Computed values

formula, symmetry, system, theory, result
ordered FeI2.5Br0.5, P1, -, r2SCAN+U+rVV10 shifted to the HSE06 gap, refractive index at long wavelengths 2.27; electronic permittivity 5.14; refractive index at 589 nm 2.89; birefringence at long wavelengths 0.173; birefringence at 589 nm 0.627; onset of direct absorption at 1 per μm 2.11 eV
La4AsNSe2, P2/m, -, r2SCAN+rVV10, field gradient Vzz (As) 1.13 ×10²¹ V/m²; field gradient's asymmetry (As) 0.09; quadrupole coupling size (As) 8.51 MHz; highest NQR line (As) 4.26 MHz; field gradient Vzz (N) -0.56 ×10²¹ V/m²; field gradient's asymmetry (N) 0.20
AlIr5V4, P4/mmm, Ir-193 Moessbauer spectrometry, r²SCAN, mean isomer shift against Ir metal 1.05 mm/s
Mo3N2, R-3m, -, HSE06, calculated band gap 0.00 eV